Computed values

ωB97M-V/C-PCM//B3LYP-D4 gives the aqueous reaction H2O2 + Ge(OH)3(SiH3) → H2O + Ge(OH)3(OSiH3) (undissociated molecules at 1 mol/L in pure water, no explicit solvent) (remark: checked against only a few measurements) a Gibbs free energy of reaction at 25 °C of -447.8 kJ/mol.

r2SCAN on r2SCAN+rVV10 geometries predicts that a surface O atom (bonded to H and Ga, and to Mg of the adsorbate; accepting an H bond from O; 0.8 Å below the adsorbate-free surface's top heavy atom) beside the adsorbed product of the step O-Mg(C5H5)* + H2O → O-Mg(OH)* + CpH (earlier: MgCp2 binds at O-H and loses Cp as CpH) on InGaZnO₄ (amorphous, 6.9 surface OH per nm²) (surface coverage 0.86 nm⁻²) (remark: one small patch, and a learned potential made the glass; the surface is metastable, as it has a lower form; the product may have lower forms) has an atoms-in-molecules (AIM) charge on O in the ground state of -1.32 e and a Bader charge of O with the core hole (hole charge included) of -0.86 e.

LAK on r2SCAN geometries gives the O atom (of those within 4 Å) whose 1s level changes most at an O vacancy (charge 0) in amorphous oxide of In and Zn in the atomic ratio 1:1 (remark: such values missed their lab check; a learned potential made the glass; some sites may ionize in a larger cell; some sites aren't minima in HSE06; some sites include a lasting rearrangement of the glass) a ¹⁷O C_Q magnitude (mean of 15 sites) of 2.37 MHz, a ¹⁷O NMR quadrupolar coupling magnitude abs(C_Q), lowest of 15 sites of 1.08 MHz, a ¹⁷O NMR quadrupolar coupling magnitude abs(C_Q), highest of 15 sites of 3.28 MHz, a standard deviation (1σ) of the magnitude of the ¹⁷O quadrupolar coupling constant C_Q over 15 sites of 0.70 MHz, a mean absolute nuclear quadrupole coupling constant C_Q of oxygen-17 across the 5 sites bonded to 2 indium and 2 zinc neighbours of 2.61 MHz and a mean absolute nuclear quadrupole coupling constant C_Q of oxygen-17 across the 5 sites bonded to 1 indium and 3 zinc neighbours of 1.93 MHz.

r2SCAN gives a fluorine atom occupying an oxygen lattice site in HfO₄Zr in Pc (ferroelectric orthorhombic phase with alternating (001) planes of Hf and Zr, q = -1, at the O site neighboring 2 Zr at 2.03–2.16 Å and 1 Hf at 2.13 Å) (remark: such values missed their lab check) an O 1s EB(defective) − EB(pristine) in the initial-state picture for an atom 2.9 Å from the defect centre of -0.30 eV, an O 1s EB(defective) − EB(pristine) in the initial-state picture for an atom 3.0 Å from the defect centre of 0.18 eV, an O 1s EB(defective) − EB(pristine) in the initial-state picture for an atom 3.1 Å from the defect centre of -0.05 eV, an O 1s EB(defective) − EB(pristine) in the initial-state picture for an atom 3.2 Å from the defect centre of -0.17 eV and an O 1s EB(defective) − EB(pristine) in the initial-state picture for an atom 3.3 Å from the defect centre of -0.29 eV.

LDA predicts that polar Pca2₁ ZrO₂ containing Fe on 18.8% of cation sites together with compensating O-site vacancies on 4.69% of O sites (zero stress, one Zr₂₆Fe₆O₆₁ special quasirandom structure (SQS)) (remark: not checked against measurements) has a unit-cell dimension a of 5.180 angstrom, a b of 4.981 angstrom and a c of 5.018 angstrom.

scalar-relativistic r2SCAN gives an isolated pair of neutral As and Pt atoms (lowest electronic state found, spin-unrestricted) an expectation value of the total spin-squared operator S² at r = 0.35 Å of 0.85, an expectation value of the total spin-squared operator S² at r = 0.4 Å of 0.77, an expectation value of the total spin-squared operator S² at r = 0.45 Å of 0.77, an expectation value of the total spin-squared operator S² at r = 0.5 Å of 0.76, an expectation value of the total spin-squared operator S² at r = 0.6 Å of 0.76 and an expectation value of the total spin-squared operator S² at r = 0.7 Å of 0.76.

HSE06 gives a tungsten atom occupying a germanium lattice site in cristobalite-like GeSe₂ in I4̄2d (atoms exchanged with reservoirs of the pure elements) (remark: a hybrid suits this metal reservoir poorly; not checked against measurements) a formation energy (EF = Eg/2) of 1.45 eV, an equilibrium charge state for a mid-gap Fermi level of 0.00 e, a formation energy at the VBM for charge state +2 of 0.30 eV, a formation energy at the VBM for charge state +1 of 0.40 eV, a formation energy at the VBM for charge state 0 of 1.45 eV and a formation energy at the VBM for charge state -2 of 5.04 eV.

r2SCAN+rVV10 predicts that the reaction Si-O + HCl → Si-Cl + H-O of one molecule with one Si-O bond in organosilicate glass (SiCOH) with CH2 as a quarter of its bridges (modelled as Si32C16O48H32) (at one 1.63 Å bond picked for a low transition state, with the attacked Si bonded to 2 O and 2 C, and the leaving O to 2 Si at an angle of 134° to the bond, with the molecule beside it, before it reacts) (remark: the glass is a bond-switching model) has an atoms-in-molecules (AIM) charge on the Si undergoing attack of 3.03 e, a net atomic charge of the leaving O from Bader analysis of -1.65 e, an AIM charge on the chlorine atom from the reactant molecule of -0.35 e and a Bader charge q(H) of the transferred atom of 0.34 e.

r2SCAN gives a cobalt interstitial in diamond (C) (ground-state configuration along the migration path) (remark: a rival form or path lies close; this method missed its lab check) a P_min (q = 0), lowest principal value of the elastic dipole tensor Pij (P > 0 for expansion) of 21.5 eV, an intermediate eigenvalue of the elastic dipole tensor in charge state 0 (positive for lattice expansion) of 58.1 eV and an elastic dipole tensor, max. principal value (q = 0, > 0 for expansion) of 58.1 eV.

optB88-vdW//r2SCAN+rVV10 predicts that the reaction O-H* + Hf(MeCp)2Me2 → O-Hf(MeCp)Me2* + MeCpH (Hf(MeCp)2Me2 = dimethylbis(methylcyclopentadienyl)hafnium) on a-HfO₂ with an OH site density of 6.7 sites/nm² (supercell area of 1.19 nm²) (remark: not checked against measurements; one patch of a glass that a learned potential made) has an energy change of reaction from isolated reactants to adsorbed products of -1.45 eV, a reaction energy between isolated reactants and isolated products of -0.55 eV and a desorption energy E_des of the gas-phase product of 0.90 eV.

binary-encounter-Bethe (BEB) theory on Hartree-Fock orbitals with an ωB97M-V threshold predicts that gaseous GaHCl2 (name: dichlorohydridogallium) (remark: not checked against measurements) has a maximum total electron-impact ionization cross section of 9.35 Å² and an incident electron energy at maximum ionization cross section of 72 eV.

PBE0-D3(BJ)//ωB97X-D3(BJ) gives the gas-phase dissociative electron attachment e⁻ + pyridazine → C4H3N2 (SMILES [c]1ccnnc1) + H⁻ (remark: not checked against measurements) a thermodynamic threshold (T = 0 K) of 4.02 eV.